Q: What does DFT-HSE06 give for Si on C's site next to Ti on Si's site in 4H-SiC (P63mc) (4H polytype, charge -1, spin 1/2, on the quasi-cubic site of C and the quasi-cubic site of Si, about Cs symmetry, nucleus: Si with 4 C at 1.83 to 1.95 Å and 1 Ti at 2.64 Å, 2.64 Å from the atom with the most spin, mean of 2 alike) (remark: rough, as it's sensitive to the k-mesh; the isotropic part lacks core polarization)?
A: The ²⁹Si principal hyperfine coupling constant (smallest in magnitude) is -8.47 MHz, the intermediate-magnitude principal value of the ²⁹Si hyperfine tensor is -9.21 MHz and the ²⁹Si A-tensor eigenvalue of greatest magnitude is -11.1 MHz.